At the PBE0-D3(BJ) level, the gas-phase reaction SiMe3(OEt) + NH3 → SiMe2(NH2)(OEt) + CH4 (remark: not checked against measurements; the barrier from the reactants' complex may be much higher) shows an activation enthalpy at 298 K (one step, from separated reactants) of 185.9 kJ/mol and an activation entropy at 298 K and 1 bar (one step, from separated reactants) of -150 J/(mol K). According to RPBE-D3//r²SCAN+rVV10, CoCp(CO)2 adsorbed on Si(100)-(2×1), with one NH2 and one H on each dimer, and every NH2 on the same side of the row (0.85 intact molecules per nm²) (remark: not checked against measurements) has an adsorption energy (negative if bound) of -0.59 eV.